* L10 IrV(101) slab (space group P4/mmm), 4.4 Å film: r2SCAN+D3(BJ)-ATM (remark: doubtful: it includes the strain energy of another functional's geometry) surface energy 2.69 J/m²
* Sr5Se4Te (space group I4/m), (001) surface, 6.3 Å film: BEEF-vdW ionization potential 4.85 eV
* TlFr4F5 (space group I4), neutral vacant F site (5-fold site), 40-atom cell: LDA net spin moment of the cell 0.999 μB, largest spin moment on one atom 0.159 μB
* InPdPtZr (space group F-43m): PBEsol elastic constant C44 65.61 GPa, Poisson's ratio (Hill average) 0.411
* Ga5Co2Hf (space group I4/mmm): PBEsol (remark: without LO-TO splitting) top optical phonon 291 cm⁻¹
* Sn2TiPb3O9 (space group P3m1), neutral vacant Sn site (site 1 of 2), 30-atom cell: PBEsol (remark: doubtful: the moment doesn't fit the electron count, so bands are partly filled on this k-mesh) net spin moment of the cell 2.526 μB, largest spin moment on one atom 0.584 μB
* Ni2PtFe (space group P4/mmm), Al dopant on a Ni site, 1 in 16: r2SCAN (remark: doubtful: it includes the strain energy of another functional's geometry) substitution energy -1.11 eV
* Cd5Zn2S7 (space group Cm), neutral Cd vacancy (site 3 of 5), 28-atom cell, from the pure elements: PBEsol+D3 (remark: doubtful: it includes the strain energy of another functional's geometry) defect formation energy 4.30 eV